Simulation summary

Within LAK on r²SCAN geometries, an O atom (bonded to 2 In and 2 Zn at 2.02 to 2.27 Å) in amorphous In-Ga-Zn oxide (In:Ga:Zn = 5:1:3) (defect-free, quenched sample 6) (remark: such values missed their lab check; a learned potential made the glass) is found to have an oxygen-17 quadrupolar coupling C_Q of 3.04 MHz.
Within DFT-PBEsol, the band of the bend of OH bonded to Hf and Si (one mode per cell) at the reacting site before the step O-HfCl3* + Me2NNH2 → O-HfCl2(NHNMe2)* + HCl (earlier: HfCl4 binds at O-H and loses Cl as HCl) on hydroxylated α-cristobalite SiO2(101) (single silanols, 4.9 OH/nm²) (cell covering 1.6 square nanometres) (remark: not checked against measurements) is found to have an IR intensity per cell with the field normal to the surface of 120 km/mol.
Within harmonic transition-state theory on rev-vdW-DF2, CH3CH(CH3)NCHCH3(a) → CH3CH(CH3)NCCH3(a) + H(a) on CoSi2(110)-Co/Si (remark: this method missed its lab check on barriers) is found to have a 200 °C forward rate constant, log10(k/s⁻¹) of 9.6, a 300 °C forward rate constant, log10(k/s⁻¹) of 10.3, a 400 °C forward rate constant, log10(k/s⁻¹) of 10.7, a log10 of the reverse reaction rate per site in s⁻¹ at unit coverages and 300 °C of 8.6 and a common logarithm of the reaction probability per molecule striking the surface from the gas at 300 °C of 0.0.
a single Co adatom at an A step (with a square microfacet) of Os(0001) was studied in transition-state theory on RPBE with r²SCAN+rVV10's prefactor (remark: the same calculation in r2SCAN+rVV10 missed its lab check on barriers), where its Γ_edge per path for hops along the step foot at 25 °C equals 0.00018 s⁻¹, its Γ_edge per path for hops along the step foot at 100 °C equals 0.39 s⁻¹, its Γ_edge per path for hops along the step foot at 250 °C equals 2500 s⁻¹ and its Γ_edge per path for hops along the step foot at 400 °C equals 310000 s⁻¹.